{"formula": "hexagonal VMoS4", "sg": "P-6m2, #187", "xc": "rVV10", "E_form [eV per atom]": -0.98}
{"formula": "hexagonal W3Ti3Ge2Si", "sg": "P-62m, #189", "xc": "TPSS", "E_form [eV per atom]": -0.43}
{"formula": "ZrSe2I2", "sg": "C2/m", "xc": "r2SCAN+D3(BJ)-ATM", "E_form [eV per atom]": -1.19}
{"formula": "Li3AgBr4", "sg": "I-42m", "xc": "DFT (r2SCAN)", "E_form [eV per atom]": -1.50}